DFT results

| compound | space group | expt. | theory | heat of formation [eV/atom] |
|---|---|---|---|---|
| Cu2ZnSiSe3S | Cm | - | r2SCAN | -0.53 |
| BaPd2Sn | Pmmn | - | r2SCAN | -0.74 |
| ordered CdSe0.8S0.2 | R3m | - | r2SCAN+rVV10 | -0.73 |
| Cd3BeS4 | Pmn21 | - | r2SCAN+rVV10 | -0.89 |
| Pt2GeO6 | Pnnm | - | r2SCAN | -0.97 |
| Zr5CuIn3 | P-62m | - | r2SCAN | -0.34 |
| Si2Te3 | P-31m | Si2Te3 (P-31c): formation enthalpy = -18.3 kcal/mol (mass spectrometry of vapour) | r2SCAN+D4 | 0.00 |
| tetragonal SrMoO4 | - | formation enthalpy = -1561.1 kJ/mol (298 K) | r2SCAN | -2.77 |
| Co8Pt3 | C2/m | - | r2SCAN+rVV10 | -0.06 |
| LiBeAs | F-43m | - | r2SCANh | -0.53 |
| La2In3Bi3 | Pmmm | - | r2SCAN+rVV10 | -0.64 |
| RbInBr4 | Pnna | - | HSE06 | -1.34 |
| TaRu3 | Pm-3m | - | r2SCAN | -0.20 |
| Cu2CoO4 | C2/m | - | r2SCAN+U | -0.82 |
| La2Si3O9 | P63/m | - | r2SCAN0 | -3.43 |
| wurtzite CdS | P63mc | formation enthalpy = -162 kJ/mol (α (hexagonal), 298 K) | HSE06 | -0.78 |